Simulation summary

r2SCANh predicts that Cl₈Ga₆O₉Sr₄ (No. 148) has a calculated direct band gap of 4.24 eV, a calculated band-gap energy (incl. SOC) of 3.96 eV, a mass per unit volume of 4.13 g cm⁻³ and a formation energy with respect to competing phases of 51 meV/atom. HSE06 predicts that SrMgFe4O8 (P21) has a calculated direct band gap of 4.44 eV and a mass per unit volume of 3.78 g cm⁻³.